Calculated properties

Gd2CoAl4Ge2 (space group I4/mmm, tetragonal) was studied in r2SCAN meta-GGA, where its ρλ product along the least favorable axis equals 146 ×10⁻¹⁶ Ω m².

La3Ru2B2N3 (space group I4/mmm, tetragonal) was studied in r2SCAN meta-GGA, where its ρλ product along the least favorable axis equals 169 ×10⁻¹⁶ Ω m².

Within r2SCAN meta-GGA, SrCu2GeSi (space group I4mm) is found to have a ρλ product along the least favorable axis of 14.3 ×10⁻¹⁶ Ω m².

Ti5TaPt2 (space group P-4m2, tetragonal) was studied in r2SCAN meta-GGA, where its ρλ product along the least favorable axis equals 16.3 ×10⁻¹⁶ Ω m².

Mn7ZnN2 (space group P4/mmm, tetragonal) was studied in r2SCAN meta-GGA, where its ρλ product along the least favorable axis equals 52.4 ×10⁻¹⁶ Ω m² and its transport spin polarisation equals 41 %.

ThCr2Si2-type BaRu2As2 (space group I4/mmm) was studied in r2SCAN meta-GGA, where its ρλ product along the least favorable axis equals 38.5 ×10⁻¹⁶ Ω m².

Within r2SCAN meta-GGA, Pd3CuAu12 (space group P4/mmm, tetragonal) is found to have a ρλ product along the least favorable axis of 10.7 ×10⁻¹⁶ Ω m².

NbPSe (space group Immm, orthorhombic) was studied in r2SCAN meta-GGA, where its ρλ product along the least favorable axis equals 40.2 ×10⁻¹⁶ Ω m².

Within r2SCAN meta-GGA, Nb2Fe3Ni (space group P6_3/mmc, hexagonal) is found to have a ρλ product along the least favorable axis of 41.5 ×10⁻¹⁶ Ω m².

Within r2SCAN+rVV10, Ba2RhZnN (space group P4/mmm, tetragonal) is found to have a ρλ product along the least favorable axis of 19.8 ×10⁻¹⁶ Ω m².

Within r2SCAN meta-GGA, MgZr4C2Bi (space group P-6m2, hexagonal) is found to have a ρλ product along the least favorable axis of 62.2 ×10⁻¹⁶ Ω m².

Within r2SCAN meta-GGA, Y3Rh2PdSn3 (space group P-62m) is found to have a ρλ product along the least favorable axis of 36.8 ×10⁻¹⁶ Ω m².

Within r2SCAN meta-GGA, Mg3HfFe8 (space group R3m, rhombohedral) is found to have a ρλ product along the least favorable axis of 16.3 ×10⁻¹⁶ Ω m² and a transport spin polarisation of 72 %.

Within r2SCAN meta-GGA, Sc4CuGaAl2 (space group R-3m, rhombohedral) is found to have a ρλ product along the least favorable axis of 18.7 ×10⁻¹⁶ Ω m².

Within r2SCAN+rVV10, Ba2Ag3SnSb4 (space group P-4m2, tetragonal) is found to have a ρλ product along the least favorable axis of 382 ×10⁻¹⁶ Ω m².

Nb5Rh4Zn (space group P4/mmm) was studied in r2SCAN meta-GGA, where its ρλ product along the least favorable axis equals 15.9 ×10⁻¹⁶ Ω m².

Within r2SCAN meta-GGA, Ca2Ni3CuAs4 (space group P-4m2, tetragonal) is found to have a ρλ product along the least favorable axis of 28.4 ×10⁻¹⁶ Ω m².

Within r2SCAN meta-GGA, ScFeBC (space group P4/nmm) is found to have a ρλ product along the least favorable axis of 20.3 ×10⁻¹⁶ Ω m² and a transport spin polarisation of -11 %.

Within r2SCAN meta-GGA, Ho2Co12P7 (space group P-6, hexagonal) is found to have a ρλ product along the least favorable axis of 65.5 ×10⁻¹⁶ Ω m² and a transport spin polarisation of 39 %.

Mn6Ga5 (space group C2/m, monoclinic) was studied in r2SCAN meta-GGA, where its ρλ product along the least favorable axis equals 39.6 ×10⁻¹⁶ Ω m² and its transport spin polarisation equals 8 %.

Ba2IrGa (space group R3m) was studied in r2SCAN+rVV10, where its ρλ product along the least favorable axis equals 53.3 ×10⁻¹⁶ Ω m² and its transport spin polarisation equals 0.0 %.

Mg3HfPt4 (space group Pmma, orthorhombic) was studied in r2SCAN meta-GGA, where its ρλ product along the least favorable axis equals 23.6 ×10⁻¹⁶ Ω m².

In2Ga9Al (space group P4/mmm) was studied in r2SCAN meta-GGA, where its ρλ product along the least favorable axis equals 16.4 ×10⁻¹⁶ Ω m².

Within r2SCAN meta-GGA, Sc5TiRh6 (space group Cmmm, orthorhombic) is found to have a ρλ product along the least favorable axis of 16.0 ×10⁻¹⁶ Ω m².